First-principles data

Within HISS, V_O + Cl near the interface of a-SiO2 on a-InGaZnO4 (1.6 Å deep in a-SiO2, measured from interface 1) (remark: one site in one model; shallow levels aren't counted; includes a wider rearrangement of the stack) is found to have a charge state stable throughout the band gap of amorphous InGaZnO4 of 1 e.